tetragonal LaCo2PbSi (I4mm) | DFT (r2SCAN) | lowest optical phonon at the zone centre (negative if imaginary) 107.6 cm⁻¹
trigonal ordered Cd0.125Zn0.875S0.625Se0.375 (P3m1) | DFT (r2SCAN) | electron effective mass 0.17 electron masses